First-principles data

Q: What does r2SCAN+rVV10//rev-vdW-DF2 give for decomposition of adsorbed CC(CF3)O to adsorbed CF3CO and adsorbed atomic carbon on the Ir(100) surface (remark: not checked against measurements)?
A: The reaction energy for separately adsorbed reactants and products is -1.04 eV.

Q: What does RPBE//rev-vdW-DF2 give for the F-transfer step from adsorbed PF3 to the Rh(100) surface, PF3* → PF2* + F* (remark: not checked against measurements)?
A: The reaction energy for separately adsorbed reactants and products is 0.24 eV.